{"compound": "Pb5CdSeTe5", "space_group": "No. 156", "method": "LAK", "harmonic average of the effective mass of holes over crystal directions [mₑ]": 0.216}
{"compound": "KGaPbS4", "space_group": "No. 82", "method": "r2SCAN meta-GGA", "harmonic average of the effective mass of holes over crystal directions [mₑ]": 1.333, "G_VRH [GPa]": 9.25, "Young's modulus E in the Hill approximation [GPa]": 23.80, "elastic stiffness coefficient c11 [GPa]": 40.75, "elastic stiffness coefficient c12 [GPa]": 10.77}
{"compound": "silver gallium telluride", "space_group": "No. 122", "system": "+1% biaxial strain parallel to (001)", "method": "DFT (PBEsol)", "remark": "doubtful: the gap is so narrow that the bands may be inverted", "harmonic average of the effective mass of holes over crystal directions [mₑ]": 0.072}
{"compound": "LuBiO3", "space_group": "R3c", "method": "TASK", "remark": "doubtful", "harmonic average of the effective mass of holes over crystal directions [mₑ]": 2.179}
{"compound": "C15H7Cl2N4O2", "space_group": "P21/c", "system": "at 0.5 GPa", "method": "DFT-LDA", "harmonic average of the effective mass of holes over crystal directions [mₑ]": 1.104}
{"compound": "C4H16B5NO11", "space_group": "No. 1", "system": "+1.5% biaxial strain parallel to (001)", "method": "r²SCAN+D3(BJ)", "remark": "doubtful: the cell isn't fully relaxed", "harmonic average of the effective mass of holes over crystal directions [mₑ]": 8.895, "elastic strain energy [meV/atom]": 0.330, "mean biaxial stress (tension positive) [GPa]": 0.398}
{"compound": "Se2S", "space_group": "No. 1", "method": "r²SCAN+rVV10", "remark": "doubtful", "harmonic average of the effective mass of holes over crystal directions [mₑ]": 1.361}
{"compound": "InAl3SbAs3", "space_group": "No. 156", "system": "(0001) biaxial strain, ε_∥ = +2%, ε_⊥ = 0", "method": "r2SCAN meta-GGA", "harmonic average of the effective mass of holes over crystal directions [mₑ]": 0.230, "elastic strain energy [meV/atom]": 9.715, "mean biaxial stress (tension positive) [GPa]": 2.905}
{"compound": "Sc4SnSb2Se", "space_group": "No. 121", "method": "HSE12s", "remark": "doubtful", "harmonic average of the effective mass of holes over crystal directions [mₑ]": 1.052}
{"compound": "wurtzite CdS", "space_group": "P63mc", "system": "+1% uniaxial strain along [1-100], other dimensions held", "method": "DFT (PBEsol)", "harmonic average of the effective mass of holes over crystal directions [mₑ]": 0.335, "elastic strain energy [meV/atom]": 0.416, "uniaxial stress (tension positive) [GPa]": 0.856, "lab value": "unstrained CdS (P63mc): hole mass 0.8 m_e (density-of-states)"}
{"compound": "Cd4MgSTe4", "space_group": "No. 8", "method": "vdW-DF", "remark": "doubtful", "harmonic average of the effective mass of holes over crystal directions [mₑ]": 0.208}
{"compound": "MgGa2HfN4", "space_group": "No. 10", "method": "DFT (PBEsol)", "harmonic average of the effective mass of holes over crystal directions [mₑ]": 0.672, "median of the optical transition energies [eV]": 6.147}
{"compound": "Ca4Sb2S", "space_group": "I4/mmm", "method": "rev-vdW-DF2", "harmonic average of the effective mass of holes over crystal directions [mₑ]": 0.281}
{"compound": "C7H6ClNO2", "space_group": "P-1", "system": "at 4.5 GPa", "method": "rVV10", "harmonic average of the effective mass of holes over crystal directions [mₑ]": 2.572}
{"compound": "BaAl2ZrO6", "space_group": "No. 148", "method": "LDA+U", "remark": "doubtful", "harmonic average of the effective mass of holes over crystal directions [mₑ]": 1.995}
{"compound": "Sb2SO6", "space_group": "No. 68", "method": "DFT (PBEsol)", "remark": "doubtful", "harmonic average of the effective mass of holes over crystal directions [mₑ]": 1.131}